Simulation summary

- Tc2FeNaO6 (space group No. 146): r2SCAN+U magnetic moment 0.50 Bohr magnetons per atom
- InZnYS4 (space group No. 74): r2SCAN+rVV10 magnetic moment 0.00 Bohr magnetons per atom
- Na4MoO5 (space group P-1): DFT-PBE magnetic moment 0.00 Bohr magnetons per atom
- alpha-copper divanadate: DFT-r2SCAN magnetic moment 0.00 Bohr magnetons per atom
- RbCsF2 (space group No. 166): r2SCAN+rVV10 magnetic moment 0.00 Bohr magnetons per atom
- Eu2H6BBr (space group No. 25): DFT-r2SCAN magnetic moment 1.40 Bohr magnetons per atom
- FeO2H2F (space group No. 9): DFT-r2SCAN magnetic moment 0.00 Bohr magnetons per atom
- scandium oxide fluoride (ScOF) (space group No. 63): r2SCAN+D4 magnetic moment 0.00 Bohr magnetons per atom